Calculated properties

Calculations on the Ge3Se2Te(010) surface [P21/m, No. 11] (10.1 Å slab) with WC yield an ionization potential of 4.70 eV. With LDA, we obtain for a 2D sheet of HfZr2S3Te3 [P1, No. 1] (1 monolayer) an ionization potential of 5.34 eV.